Formula & Symmetry & Theory & E$_f$ [eV per atom] \\
\hline
LiSiB$_6$ & Cmce, no. 64 & r2SCAN & -0.23 \\
Ni$_2$CoAl & I4/mmm, no. 139 & r2SCAN & -0.31 \\
AgInGa$_2$ & C2/m, no. 12 & r2SCAN & 0.08 \\
Tl2InI5 & Cm & r2SCAN+rVV10 & -0.59 \\
LiBaScCl6 & P-31c & r2SCAN+rVV10 & -2.56 \\
NbZn$_4$ & Imma, no. 74 & r2SCAN & -0.10 \\
Hf3Ru4Al & Pmmm & r2SCAN & -0.84 \\
Rb$_5$CoO$_2$Se & P4/mmm, no. 123 & r2SCAN+rVV10 & -1.23 \\
CaY$_3$Ni$_{14}$ & R3m, no. 160 & r2SCAN & -0.28 \\
C$_4$H$_5$O$_3$F$_3$ & C2, no. 5 & r2SCAN+rVV10 & -0.99 \\
Y$_3$Ga$_5$SiO$_{14}$ & P3, no. 143 & r2SCAN & -2.80 \\
TlSrVO$_4$ & P2$_1$2$_1$2$_1$, no. 19 & r2SCAN & -2.59 \\